crystal	space group	case	functional	result
Co₂VGa(110) slab	Fm-3m	-	r²SCAN	hydrogen adsorption energy calculated with the r²SCAN functional -0.93 eV; OH adsorption energy (r2SCAN) -1.343 eV; difference in adsorption energy (H minus OH) at the r2SCAN level 0.42 eV
Rh₄Zn₃Al	I4/mmm	slab: large	r²SCAN	hydrogen adsorption energy calculated with the r²SCAN functional -0.73 eV; sulfur adsorption energy calculated with the r²SCAN functional -1.677 eV; r2SCAN-calculated ΔΔE_ads(H − S) 0.94 eV